Formula  Method  Work of separation [J/m²]  Shortest interatomic distance across the interface [Å]  Contact potential [eV]
cubic HfC(100)/hexagonal close-packed Lu(101̄1)  r²SCAN+rVV10  3.01  2.35  0.811